DFT results

Crystal	Symmetry	Theory	Remark	Formation energy from the elements [eV/atom]	lab value
monoclinic scandium oxybromide (ScOBr)	No. 12	rVV10	-	-3.0	-
HfTiMoZn	F-43m	DFT-HSE06	-	-0.1	-
tetragonal MoCo6Ga	No. 123	DFT (LDA)	doubtful: it includes the strain energy of another functional's geometry	-0.2	-
hexagonal Cd2MnSe3	No. 186	SOGGA	not the ground state	-0.4	-
monoclinic Cu2CoSiS4	No. 7	r²SCAN+rVV10	not the ground state	-0.6	-
orthorhombic AgAl5	No. 47	DFT-HSE06	doubtful: it includes the strain energy of another functional's geometry	0.0	-
tetragonal CuAg2In	No. 139	DFT (LDA)	-	0.0	-
tetragonal magnesium gallium selenide (MgGa2Se4)	No. 111	DFT-HSE06	-	-0.9	-
trigonal ordered Mg0.5Zn3.5SO3	No. 156	DFT (LDA)	-	-1.6	-
monoclinic Na2HfCl2Br4	No. 12	MS2	doubtful: it includes the strain energy of another functional's geometry	-1.7	-
rhombohedral TlAlNAs	No. 160	rev-vdW-DF2	doubtful: it includes the strain energy of another functional's geometry	0.0	-
tetragonal TaNi2Si2	No. 139	DFT (LDA)	-	-0.6	-
rhombohedral PtTe	No. 160	DFT (LDA)	doubtful: it includes the strain energy of another functional's geometry	-0.3	-
monoclinic MgSiSb2	No. 8	DFT-PBEsol	-	0.0	-
tetragonal PdNiIn	No. 129	DFT-r2SCAN	-	-0.2	-
rhombohedral LaAuGe2	No. 166	r²SCAN+rVV10	-	-0.6	-
Ti6RuAlC4	P-6m2	SCAN+rVV10	doubtful: it includes the strain energy of another functional's geometry	-0.9	-
InGa2AlP4	R3m	DFT-PBEsol	-	-0.4	-
tetragonal LaScCuSi2	No. 119	r²SCAN-L	doubtful: it includes the strain energy of another functional's geometry	-0.6	-
NbCoSi	F-43m	rSCAN	-	-0.6	-
HgGaAsS	R3m	BEEF-vdW	-	-0.3	-
NbCoPtSi2	I-4m2	PET-OMat-S (machine-learned potential)	-	-0.5	-
tetragonal BeCu2GeSe4	No. 82	DFT-PBEsol	-	-0.4	-
rhombohedral potassium nitrate (KNO3)	No. 155	SevenNet-0 (machine-learned potential)	-	-1.0	KNO3 (α, orthorhombic, G0_2, Pnma): formation enthalpy -494.63 kJ/mol (298 K)
monoclinic ZrHf2S2Se4	No. 5	BEEF-vdW	-	-1.4	-
rhombohedral Ba3W2O9	No. 166	DFT-HSE06	-	-2.7	-
orthorhombic CsSnH	No. 40	DFT-r2SCAN	-	-0.3	-
CaAu4Sb	F-43m	DFT-PBEsol	-	-0.4	-
orthorhombic ordered HgSe0.75S0.25	No. 38	DFT-r2SCAN	-	-0.2	-
rhombohedral Ba2LaTaO6	No. 148	r²SCAN+D3(BJ)	-	-3.4	-
rhombohedral cesium dichlorobromide (CsBrCl2)	No. 166	TPSS	-	-1.1	-
monoclinic K3AlGa2Sb3H3	No. 8	DFT-r2SCAN	-	-0.4	-